When monoclinic BiZnS2I in C2/m, #12 is calculated with DFT-PBEsol (remark: doubtful), the hole effective mass (harmonic mean over directions) is 0.675 m₀.
When triclinic In2AlYF8 in P-1, #2 is calculated with r²SCAN+rVV10 (remark: doubtful), the hole effective mass (harmonic mean over directions) is 0.987 m₀.
When rhombohedral HfScYMgO6 in R3, #146 is calculated with DFT-PBEsol (remark: doubtful: two programs disagree under PBEsol), the hole effective mass (harmonic mean over directions) is 2.420 m₀.
We ran MS0 on tetragonal CdMgGe2P4 in I-4, #82 and found that its hole effective mass (harmonic mean over directions) is 0.328 m₀.
When monoclinic Al2InSc2N5 in C2/m, #12 is calculated with mTASK, the hole effective mass (harmonic mean over directions) is 0.583 m₀.
When triclinic Cs2Sb2OTe3 in P1, #1 is calculated with DFT-r2SCAN, the hole effective mass (harmonic mean over directions) is 0.904 m₀.
When B6As3PSb2 in P1 is calculated with r²SCAN+D3(BJ)-ATM, the hole effective mass (harmonic mean over directions) is 0.231 m₀.
We ran DFT-r2SCAN on In2NbVO8 in P2 (remark: doubtful) and found that its hole effective mass (harmonic mean over directions) is 1.370 m₀.
When SrSn2N2 in R-3m is calculated with r²SCAN+rVV10, the hole effective mass (harmonic mean over directions) is 0.347 m₀.
We ran BEEF-vdW on Cu2MnZrTe4 in Fmm2 and found that its hole effective mass (harmonic mean over directions) is 1.200 m₀ and its highest spin moment of any atom is 4.198 Bohr magnetons.
We ran DFT-r2SCAN on SrAg2GeS3Se in P1 and found that its hole effective mass (harmonic mean over directions) is 0.416 m₀, its G_Hill is 16.88 GPa, its Young's modulus E in the Hill approximation is 44.95 GPa, its ν (Hill average) is 0.332, its longitudinal wave velocity of the polycrystalline aggregate is 3.704 km/s and its polycrystalline transverse sound velocity is 1.858 km/s.
When K2TeBr4I2 in C2/m is calculated with optB86b-vdW, the hole effective mass (harmonic mean over directions) is 1.233 m₀.
When tetragonal AlKGeO4 in I-4, #82 is calculated with DFT-PBEsol, the hole effective mass (harmonic mean over directions) is 3.767 m₀, the G_Hill is 21.14 GPa, the Young's modulus E in the Hill approximation is 55.79 GPa, the C11 is 104.7 GPa and the C12 is 24.49 GPa.
When orthorhombic Ga2AlInSb4 in Amm2, #38 is calculated with DFT-r2SCAN, the hole effective mass (harmonic mean over directions) is 0.079 m₀.
When Cs2TeO4 in I-42m is calculated with DFT-PBEsol (remark: doubtful), the hole effective mass (harmonic mean over directions) is 7.015 m₀.
When RbLi2Sb in Amm2 is calculated with WC (remark: doubtful), the hole effective mass (harmonic mean over directions) is 0.431 m₀.
We ran DFT (LDA) on monoclinic Al2LiS3I in Cm, #8 (remark: doubtful) and found that its hole effective mass (harmonic mean over directions) is 0.716 m₀.
When monoclinic Sn2Pb3MgTe6 in C2/m, #12 is calculated with DFT-PBEsol, the hole effective mass (harmonic mean over directions) is 0.129 m₀, the G_Hill is 26.61 GPa, the Young's modulus E in the Hill approximation is 66.95 GPa, the ν (Hill average) is 0.258 and the longitudinal wave velocity of the polycrystalline aggregate is 3.350 km/s.
We ran WC on Zn3PCl3 in Pm and found that its hole effective mass (harmonic mean over directions) is 0.393 m₀.
We ran r²SCAN+rVV10 on orthorhombic Tl3NaFr2Cl6 in Amm2, #38 and found that its hole effective mass (harmonic mean over directions) is 0.814 m₀.
We ran DFT-r2SCAN on trigonal Sn2ZnMg3O8 in P-3m1, #164 (remark: doubtful) and found that its hole effective mass (harmonic mean over directions) is 1.620 m₀.
We ran TM on tetragonal SnBeLi2Se4 in I-4, #82 and found that its hole effective mass (harmonic mean over directions) is 0.544 m₀.
We ran DFT (LDA) on tetragonal bismuth antimonate in I41/a, #88 and found that its hole effective mass (harmonic mean over directions) is 1.357 m₀.
We ran mTASK on trigonal HgMg5O6 in P-3m1, #164 (remark: doubtful) and found that its hole effective mass (harmonic mean over directions) is 2.897 m₀.